DFT results

transition-state theory on r²SCAN+rVV10 (no better than guessing on published processes) gives the initial uptake of (1-ethyl-1,4-cyclohexadiene)(ethylbenzene)ruthenium after the inhibitor (dimethylamino)trimethylsilane (100 Pa; a full layer wherever it stays) on bare Ru(0001) surface versus a methylated amorphous SiO2 surface used to model SiOCH, with 2.8 Si-CH3 and 1.4 OH per nm² (gas-phase precursor at a pressure of 10 Pa) (remark: this method missed its lab check on sticking probabilities; first steps on ideal surfaces, not a film's selectivity; one patch of a glass that a learned potential made; the slab may have a lower form; this approach missed its lab check on selectivity; uptake on Ru(0001) is rough; uptake on SiOCH may be too low) a log10[uptake rate on Ru(0001) / uptake rate on SiOCH] at 150 °C of -4.3 and a log10[uptake rate on Ru(0001) / uptake rate on SiOCH] at 250 °C of -2.8.